DFT results

| crystal | symmetry | case | theory | work function [eV] |
|---|---|---|---|---|
| orthorhombic CaC₂O₄(301) surface | Pmna | CaCO₂ termination above CO₂ | r2SCAN | 4.18 |